According to PBEsol, the band of the Si-O stretch of OH bonded to Si (mixed with the bend of OH bonded to Si; motion of the slab's own bonds; 5 modes per cell) at the reacting site before the step O-H* + SiH2I2 → O-SiH2I* + HI on α-cristobalite SiO2(101) with 4.9 single silanols per nm² (1.6 nm² cell) (remark: such values missed their lab check in r2SCAN+rVV10) has a harmonic wavenumber (intensity-weighted mean) of 905 cm-1.
At the r2SCAN+rVV10 level, a gain peak (mostly the symmetric stretch of H bonded to Ru and Si) in the infrared difference spectrum (after less before, reacting groups only, field normal to the surface, 20 cm-1 line width) of the step Si-H* + Ru(EtCp)(dmpd) → Si-Ru(EtCp)* + Hdmpd (dmpd = 2,4-dimethylpentadienyl) on Si(100)-(2×1) with the dangling bond of each dimer atom saturated by H (lateral cell size 1.2 nm²) (remark: the product may have lower forms) shows a harmonic wavenumber of 1629 cm-1.
According to r2SCAN+rVV10, a gain peak (mostly the wag of NH2 bonded to two Si) in the infrared difference spectrum (after less before, reacting groups only, field normal to the surface, 20 cm-1 line width) of the step N-H* + MoF6 → N-MoF5* + HF on (0001) surface of β-Si₃N₄ bearing 6.0 NH₂ and 6.0 NH per square nanometer (lateral cell size 1.5 nm²) (remark: such values missed their lab check in r2SCAN+rVV10; other bonds also changed, which the equation doesn't show; the product may have lower forms) has a harmonic wavenumber of 1265 cm-1.
At the rev-vdW-DF2 level, the band of the torsion of OH bonded to Hf (one mode per cell) at the reacting site before the step O-H* + O-MoO2Cl* → (O)2MoO2* + HCl (earlier: MoO2Cl2 binds at O-H and loses Cl as HCl) on (-111) facet of monoclinic HfO₂ hydroxylated to 2.3 terminal and 2.3 bridging OH sites per nm² (lateral cell size 1.3 nm²) (remark: such values missed their lab check in r2SCAN+rVV10; other bonds also changed, which the equation doesn't show) shows a harmonic wavenumber of 513 cm-1.